DFT results

Q: What does ωB97X-D3(BJ) give for gaseous LiF⁺ (doublet, cation of: lithium fluoride)?
A: The Li-F distance is 2.072 Å.